EAM (force field) predicts that WPd3Cu2 (P4/mmm) (remark: doubtful: it relaxed to a cell whose proportions differ from the given one's by over 8%) has a bulk modulus B of 156 GPa.
revTPSS predicts that BaSr2V2O8 (R3m) (remark: doubtful: the cell and its end members may not have kept one structure) has an energy of mixing ΔE_mix (reference states: Ba3V2O8 and Sr3V2O8, both in space group R-3m) of 16.20 meV atom⁻¹.
PBEsol+DMFT gives CaRuPtSi2 (I-4m2) a calculated band gap of 0.0 eV.
HSE06 hybrid DFT gives YCu5Te (P4/mmm) a volume per atom of 18 A^3/atom.